DFT results

compound, symmetry, theory, remark, ΔE_mix vs. I-42d AgInSe2 and I-42d AgInS2 [meV per atom]
AgInSeS, I212121, LDA, doubtful: it includes the strain energy of another functional's geometry, 3.161